Calculated properties

* tetragonal MnK2Cl5 in No. 107: r²SCAN+U+rVV10 distance between the nearest manganese and chlorine atoms 2.30 angstrom, distance between the nearest potassium and chlorine atoms 3.31 angstrom
* tetragonal Zn2GeSe4 in No. 121: r2SCAN meta-GGA Pugh's ratio B/G 1.72, speed of sound (longitudinal) 3.80 km s⁻¹, transverse sound velocity 2.17 km s⁻¹, average speed of sound 2.42 km s⁻¹, TD 248 K, minimal lattice thermal conductivity (k_min) 0.54 W m⁻¹ K⁻¹